Computed values

crystal & space group & case & theory & remark & result \\
\hline
bare (100)-oriented germanium surface with asymmetric dimers in a primitive (2×2) pattern & - & surface Ge atom (bonded to 3 Ge, and to Al of the adsorbate; 0.3 Å below the adsorbate-free surface's top heavy atom; one of 2 alike) beside the adsorbed product of the step AlCl3 → AlCl2* + Cl*, coverage 0.78 per nm² & r2SCAN on r2SCAN+rVV10 geometries & the product may have lower forms & net Bader charge of the germanium atom in the ground state -0.38 e; Bader atomic charge q(Ge) in the core-hole final state, hole charge counted -0.62 e; CLS_max − CLS_min for Ge 3d5/2 over like atoms (initial state) 0.14 eV \\
aqueous-phase reaction [Ru(C2H7NO)(H2O)4]²⁺ + C2H7NO → [Ru(C2H7NO)2(H2O)2]²⁺ + 2 H2O & - & ligand, in any protonation state: ethanolamine & DLPNO-CCSD(T)/CBS//B3LYP-D4 plus ωB97M-V/SMD solvation with no outer waters & the same calculation in ωB97M-V/SMD missed its lab check; the method's mean absolute error on like measurements is 9.5 log units & log stability constant (log₁₀ K) at 25 °C 12.7 \\
amorphous Ga-Zn-O with Ga:Zn = 1:2 & - & O atom (bonded to 2 Ga and 1 Zn; 3.54 Å from the defect) at interstitial H (charge -1; as a hydroxyl; nearest metals Zn at 2.4 Å, Zn at 2.4 Å, Zn at 2.7 Å, Zn at 2.9 Å and Ga at 3.3 Å) & r2SCAN meta-GGA & not checked against measurements; a learned potential made the glass; metals trap two of the electrons, and in HSE06 such forms are almost never as stable as charge +1; includes a lasting rearrangement of the glass; without the cell's charged background, about 0.2 eV higher per unit of positive charge; with the core hole its sign may differ & initial-state oxygen 1s core-electron binding energy minus its mean value in the film without defects 0.11 eV; defect-induced initial-state shift in the O 1s binding energy of the same atom 0.15 eV \\
alpha-Al2O3 & R-3c & molybdenum at the aluminum position (Mo_Al), charge 0, spin 3/2, about C3 symmetry, nucleus: Al with 6 O at 1.82 to 1.99 Å, 3.27 Å from the atom with the most spin, mean of 3 alike & r2SCAN on HSE06 geometries & - & atomic spin population (Voronoi partitioning) 0.004 electrons \\
InGaZnO4 (amorphous, 6.9 surface OH per nm²) & - & surface O atom (bonded to Ga, and to W of the adsorbate; 0.5 Å below the adsorbate-free surface's top heavy atom) beside the adsorbed product of the step O-H* + O-W(NtBu)2(NMe2)* → (O)2W(NtBu)2* + HNMe2 (earlier: W(NtBu)2(NMe2)2 binds at O-H and loses NMe2 as HNMe2), coverage 0.86 per nm² & PBEsol ΔSCF on r2SCAN+rVV10 geometries & its lab check passed, but had no case like this; one small patch, and a learned potential made the glass; the surface is metastable, as it has a lower form; the product may have lower forms & binding energy E_b of the oxygen 1s level with respect to the vacuum level of the surface without adsorbates (calibrated to one measured line) 535.50 eV; O 1s CLS relative to the substrate component 0.85 eV \\
hexagonal WC & P-6m2 & zirconium at the tungsten position (Zr_W), rich limits set by the pure elements or spontaneous vacancies, ignoring other compounds & RPBE on r2SCAN geometries & not checked against measurements; may not be converged with the cell's size & solution energy of Zr under W-rich conditions, relative to bulk Zr 1.03 eV; solution energy of Zr under C-rich conditions, relative to bulk Zr 0.62 eV \\
C5H7O2⁻ binding to [Mo(H2O)6]³⁺ in water to give [Mo(C5H7O2)(H2O)4]²⁺ with release of 2 H2O & - & ligand, in any protonation state: acetylacetonate & PBE0-D3(BJ)/SMD//B3LYP-D4 with no outer waters & the same calculation in ωB97M-V/SMD missed its lab check; the method's mean absolute error on like measurements is 10.0 log units & log stability constant (log₁₀ K) at 25 °C 25.9 \\
a-In–Ga–Zn–O with cation ratio In:Ga:Zn = 1:3:6 & - & O atom (bonded to 1 Ga and 3 Zn; 3.39 Å from the defect) at an O vacancy holding one H (charge -1; as H on metal; the missing O was bonded to 4 Zn; nearest metals Zn at 1.6 Å, Zn at 1.8 Å, Zn at 1.8 Å, Zn at 2.3 Å and Zn at 3.1 Å) & r2SCAN meta-GGA & such values missed their lab check; a learned potential made the glass; metals trap two of the electrons, and in HSE06 such forms are almost never as stable as charge +1 & C_Q(¹⁷O) 2.57 MHz; η_Q 0.41 \\
BiSbTe3 & P2/m & Ir on Bi's site, an ordered alloy & HSE06 hybrid DFT & this method missed its lab check & only stable charge state 0.00 e \\
amorphous In-Ga oxide (In:Ga = 1:5) & - & O atom (bonded to 3 Ga at 1.88 to 1.98 Å), defect-free, quenched sample 6 & r2SCAN meta-GGA & such values missed their lab check; a learned potential made the glass & C_Q(¹⁷O) 6.62 MHz; η_Q 0.52 \\
Ir(C2H4)2(O2C5H7) adsorbed on CO-precovered Ir(211) at 7.7 CO nm⁻² & - & 1.82 nm² cell, acac: acetylacetonate & optB88-vdW//rev-vdW-DF2 & the same calculation in rev-vdW-DF2 missed its lab check on clean surfaces & E_ads (negative if bound) -1.15 eV \\
a-In–Ga–Zn–O with cation ratio In:Ga:Zn = 1:3:2 & - & O atom (bonded to 2 In and 1 Zn; 3.80 Å from the defect) at an O vacancy (charge 0; the missing O was bonded to 2 In and 2 Zn; nearest metals Zn at 1.4 Å, In at 1.8 Å, Zn at 2.3 Å, In at 3.1 Å and Zn at 3.2 Å) & HSE06 on r2SCAN geometries & such values missed their lab check; a learned potential made the glass & C_Q(¹⁷O) 5.28 MHz \\
gaseous InF3(NCMe) & - & name: (acetonitrile)trifluoroindium & G0W0@ωB97X-D3(BJ)//ωB97X-D3(BJ) & not checked against measurements & negative of the energy of occupied level 8 relative to vacuum, counted from the highest, degenerate levels grouped 19.3 eV; negative of the energy of occupied level 9 relative to vacuum, counted from the highest, degenerate levels grouped 25.3 eV; negative of the energy of occupied level 10 relative to vacuum, counted from the highest, degenerate levels grouped 26.8 eV; negative of the energy of occupied level 11 relative to vacuum, counted from the highest, degenerate levels grouped 31.0 eV; negative of the energy of occupied level 12 relative to vacuum, counted from the highest, degenerate levels grouped 34.4 eV \\
CH3NC(CH3)NCH2 adsorbed on the Al-terminated Ni2Al3(10-11) surface & - & - & r2SCAN+rVV10//rev-vdW-DF2 & the same calculation in rev-vdW-DF2 missed its lab check on binding energies & harmonic Gibbs free energy of adsorption at 10 Pa and 200 °C -2.80 eV; harmonic Gibbs free energy of adsorption at 10 Pa and 300 °C -2.49 eV; harmonic Gibbs free energy of adsorption at 10 Pa and 400 °C -2.18 eV \\
ScF3(100) at its fivefold site & - & reaction Sc(dmae)* + 2 F* → Sc vacancy + ScF2(dmae)(g) (dmae = 2-dimethylaminoethoxide) at a top Sc atom (originally bonded to 5 F), 1.62 nm² cell & HSE06-D3(BJ)//r2SCAN+rVV10 & not checked against measurements; includes a rearrangement of the surface; the vacancy's form may be peculiar to r2SCAN+rVV10 & ΔE_des of the etch product 6.10 eV \\
layered hexagonal (held flat) Zn0.67Mg0.33O with Li on 4.17% of the cation sites and compensating vacancies on 2.08% of the O sites & - & stress-free, one quasi-random Zn30Mg16Li2O47 cell & HSE06 on r2SCAN+rVV10 geometries & not checked against measurements & valence band edge relative to the wurtzite VBM, with levels aligned at the anions 0.35 eV; ΔE_c relative to wurtzite (anion-aligned) 0.05 eV \\